Formula	Theory	Remark	Electron barrier [eV]	Hole barrier [eV]
V2AlC on ZnSe(001)	r2SCAN with HSE06 band edges	this method failed its lab check	0.71	1.58